CsLiAgF6 in P-31c, #163
functional: DFT (r2SCAN)
heat of formation: -1.97 eV per atom

CuHgAlTe3 in Cm, #8
functional: DFT (r2SCAN)
heat of formation: -0.34 eV per atom

Ti3Cr2C2N3 in R3m, #160
functional: DFT (r2SCAN)
remark: doubtful: it includes the strain energy of another functional's geometry
heat of formation: -1.11 eV per atom

Ti2In3 in P4/m, #83
functional: DFT (r2SCAN)
heat of formation: -0.21 eV per atom